r2SCAN meta-GGA run on Ni-Cu-Ag-Al compound Ni4CuAgAl6 (C2/m, #12) finished: cell volume per atom = 13 A^3/atom
r2SCAN meta-GGA run on ordered Cu2FeSi0.5Ge0.5S4 (Pm, #6) (remark: doubtful) finished: conduction-band effective mass = 1.61 m_0
DFT (PBEsol) run on rhenium silicide (Re3Si4) (I4/mmm, #139), at 8 GPa finished: lowest ω_opt(Γ) (< 0 if imaginary) = 77.83 cm-1
DFT (PBEsol) run on yttrium lithium selenide (YLiSe2) (P-3m1, #164) finished: cell volume per atom = 22 A^3/atom
PET-OMAD-S (machine-learned potential) run on CsKLi2Sn2S4 (Cm) finished: B0 = 18 GPa
r2SCAN meta-GGA run on Cd2Zn4S3Se3 (P3m1, #156), -0.5% biaxial strain in the (10-10) plane finished: computed bandgap = 1.2 eV
MGGAC run on ordered Rb0.25K0.75IBr0.5Cl0.5 (P1, #1) (remark: doubtful) finished: hole conductivity effective mass (directional harmonic mean) = 2.187 m_0
r2SCAN meta-GGA run on Sn5GeSi3C3 (Cm, #8) finished: unit-cell edge length a = 6.672 Å, b = 11.55 Å, lattice parameter c = 6.770 Å, theoretical density = 5.297 g/cc, average nearest-neighbor distance = 2.228 Å, β angle of the conventional unit cell = 109.1 deg
PET-OMat-S (machine-learned potential) run on γ′-Ni3Al finished: lowest ω_opt(Γ) (< 0 if imaginary) = 205.6 cm-1
HSE12s+SOC run on iridium indium boride (Ir2In2B) (C2/m, #12) finished: cell volume per atom = 16 A^3/atom
HSE06+D3 run on InCl2Br (Cm, #8) finished: mean bond length at the In site for 6-fold coordination = 2.583 Å
DD-r2SCANH+SOC run on SrCa5P3At3 (Cm, #8), at 6 GPa finished: computed smallest valence-to-conduction band gap at the same k-point = 2.873 eV
DFT (PBEsol) run on GeSi3O8 (C2/m) finished: B0 = 277 GPa
DFT-LDA run on HfCuRhIn (F-43m) finished: cell volume per atom = 16 A^3/atom
DD-r2SCANH run on Mg2ZnO3 (P-3m1) finished: computed bandgap = 6.6 eV
r2SCAN meta-GGA run on RbZn2BO3Cl2 (R32) (remark: without LO-TO splitting) finished: highest optical phonon frequency at Γ = 1262 cm-1